Simulation summary

TaK3Se4 [#121] was studied in DFT-r2SCAN, where its theoretical band gap equals 2.76 eV.
NbMoS4 [#51] was studied in GFN1-xTB (tight binding), where its theoretical band gap equals 0.00 eV.
Within DFT-HSE06, B2 TiNi [#221] (at 4 GPa) is found to have a theoretical band gap of 0.00 eV. Experiment gives TiNi (austenite, Pm-3m) at ambient pressure a band gap of 0 eV (metallic, no gap).
Within HSE06+D3(BJ), Ge3S4Te2 [P3m1] (+1% biaxial strain in the (0001) plane) is found to have a theoretical band gap of 0.00 eV.
Within DFT-HSE06, Fe2Zr2Ta3 [#12] (-1.2% biaxial strain in the (001) plane) is found to have a theoretical band gap of 0.00 eV.
Ni5Pt6Co [#71] was studied in N12, where its theoretical band gap equals 0.00 eV.
CuCoNb2 [#139] (+3% uniaxial strain along [110]) was studied in DFT-HSE06, where its theoretical band gap equals 0.00 eV.
Within TPSSh, ordered Mg0.5Hg0.5Te [#31] (-0.75% uniaxial strain along [010]) is found to have a theoretical band gap of 1.28 eV.